Calculated properties

- Ru₃As₄Te₂ (space group Pnnm): r2SCAN+rVV10 density 8.48 g/cm^3, cohesive energy Ec 4.57 eV per atom
- intermetallic RbCd₄Tl (space group Cmcm): r2SCAN density 6.92 g/cm^3, decomposition energy (negative if stable) 39 meV/atom, cohesive energy Ec 1.26 eV per atom, density of states at the Fermi energy 0.46 per eV per atom
- CrAsO₄ (chromium arsenate) (space group Cmmm): r2SCAN+U density 5.55 g/cm^3
- Y₈Ge₃I₈ (space group P2/m): r2SCAN+rVV10 density 5.09 g/cm^3, cohesive energy Ec 4.44 eV per atom, density of states at the Fermi energy 0.391 per eV per atom
- TlAlF₄ (thallium tetrafluoroaluminate) (space group C2/c): LDA density 6.66 g/cm^3; vs experiment: TlAlF4 (phase not stated): density 6.1 g/cm³
- sodium nickel fluoride (NaNi₂F₆) (space group Imm2): r2SCAN+U density 3.97 g/cm^3, decomposition energy (negative if stable) 50 meV/atom, density of states at the Fermi energy 0.15 per eV per atom
- SbAsO3 (space group P21/c): r2SCAN density 4.82 g/cm^3, cohesive energy Ec 4.14 eV per atom
- C2N2S4 (space group C2): r2SCAN+D4 density 1.69 g/cm^3, decomposition energy (negative if stable) 431 meV/atom
- tungsten nickel silicide (W₄NiSi₃) (space group I4/mcm): r2SCAN density 13.39 g/cm^3, decomposition energy (negative if stable) 67 meV/atom, cohesive energy Ec 6.52 eV per atom, density of states at the Fermi energy 0.47 per eV per atom
- MnPS₄ (space group P1̄): r2SCAN+rVV10 density 2.82 g/cm^3, cohesive energy Ec 3.77 eV per atom
- thorium gold silicide (ThAu₂Si₂) (space group I4/mmm): r2SCAN density 11.82 g/cm^3, decomposition energy (negative if stable) 2 meV/atom, cohesive energy Ec 5.00 eV per atom, density of states at the Fermi energy 0.29 per eV per atom
- iron indium oxide (FeInO₃) (space group R3m): r2SCAN+U+rVV10 density 6.19 g/cm^3, decomposition energy (negative if stable) 27 meV/atom
- potassium manganese chromium sulfide (KMnCr₂S₅) (space group C2/m): r2SCAN density 3.37 g/cm^3, decomposition energy (negative if stable) 60 meV/atom, cohesive energy Ec 3.96 eV per atom, density of states at the Fermi energy 0.16 per eV per atom
- lanthanum scandium oxide (La₃ScO₆) (space group R3): r2SCAN density 5.90 g/cm^3, decomposition energy (negative if stable) 102 meV/atom, cohesive energy Ec 6.94 eV per atom
- potassium yttrium oxide (KYO₂) (space group R3̄m): r2SCAN+rVV10 density 4.20 g/cm^3, decomposition energy (negative if stable) -155 meV/atom, cohesive energy Ec 5.80 eV per atom
- Sn₂Se₃ (tin sesquiselenide) (space group Pnma): PBE density 5.48 g/cm^3, decomposition energy (negative if stable) 6 meV/atom, cohesive energy Ec 3.22 eV per atom